Simulation summary

HSE06 + SOC gives the InAsP (31.25% P)/In0.6875Ga0.3125P0.6875Sb0.3125 heterojunction (substrate: InAs(001)) a CBO (In0.6875Ga0.3125P0.6875Sb0.3125 − InAs0.6875P0.3125) of 0.334 eV, a VBO (InAs0.6875P0.3125 − In0.6875Ga0.3125P0.6875Sb0.3125) of -0.268 eV, a computed bandgap of InAs0.6875P0.3125 of 0.511 eV and a computed bandgap of In0.6875Ga0.3125P0.6875Sb0.3125 of 0.577 eV.